Crystal  Symmetry  Method  Remark  Highest Γ-point phonon frequency [cm-1]
Co2SbAsSe2  P21  PBEsol  without LO-TO splitting  302
W2Mo2S7Se  Pm  PET-OMAD-S+D3(BJ) (machine-learned potential)  without LO-TO splitting  449
hafnium tungsten oxide (HfWO$_4$)  P2$_1$  PET-OMAD-S (machine-learned potential)  without LO-TO splitting  741
Ga$_3$PAsSb  P3m1  PBEsol  without LO-TO splitting  348
iron molybdenum silicide (FeMoSi$_2$)  P2$_1$  MACE-MPA-0 (machine-learned potential)  without LO-TO splitting  398
titanium iridium oxide (TiIrO$_4$)  Cmmm  SevenNet-l3i5 (machine-learned potential)  without LO-TO splitting  730
Ga$_5$AsSb$_4$  Imm2  SevenNet-0 (machine-learned potential)  without LO-TO splitting  192
PtNi$_4$Al$_5$ intermetallic  P4/mmm  PET-OMat-S (machine-learned potential)  without LO-TO splitting  352
NiAl5  P2/m  PBEsol  without LO-TO splitting  393
iron nickel sulfide (FeNiS$_4$)  P2/m  MACE-MPA-0 (machine-learned potential)  without LO-TO splitting  361
Si$_3$GeSn$_2$  I-4m2  PBEsol  without LO-TO splitting  367
Ge3Si2C  Imm2  PET-MAD-S 1.6 (machine-learned potential)  without LO-TO splitting  582
CoNi2Cu2  I4/mmm  PET-OMat-S (machine-learned potential)  without LO-TO splitting  274
Ge$_3$C  P3m1  LDA  without LO-TO splitting  626
HgZnS2  P3m1  SevenNet-0 (machine-learned potential)  without LO-TO splitting  290
barium calcium gallium phosphide (BaCaGa$_4$P$_4$)  P-3m1  PET-MAD-S 1.6 (machine-learned potential)  without LO-TO splitting  355